Simulation summary

crystal, space group, system, method, result
W3MoSe8, Imm2, -2.25% biaxial strain in the (010) plane, PBE+D3(BJ), a 3.207 Å; lattice parameter b 25.77 Å; unit-cell edge length c 5.554 Å; crystallographic density Dx 9.255 g/cm^3; avg. NN distance rNN 2.521 Å; shortest Se–X distance (X in the first shell) 2.516 Å
Sr2HfTiO6, I4/m, -, DFT (PBEsol), a 5.600 Å; unit-cell edge length c 8.042 Å; crystallographic density Dx 6.551 g/cm^3; avg. NN distance rNN 2.098 Å; shortest Ti–X distance (X in the first shell) 1.959 Å; longest Ti bond length in the first coordination shell 1.964 Å
MnNiP, "P-62m, No. 189", +0.8% biaxial strain in the (11-20) plane, DFT (PBEsol), a 5.806 Å; unit-cell edge length c 3.431 Å; crystallographic density Dx 7.248 g/cm^3; avg. NN distance rNN 2.231 Å; shortest Mn–X distance (X in the first shell) 2.298 Å; longest Mn bond length in the first coordination shell 2.664 Å
GeWO5, I4mm, at 6 GPa, DFT (PBEsol), a 5.023 Å; unit-cell edge length c 8.551 Å; crystallographic density Dx 5.180 g/cm^3; avg. NN distance rNN 1.781 Å; shortest Ge–X distance (X in the first shell) 1.781 Å; longest Ge bond length in the first coordination shell 1.789 Å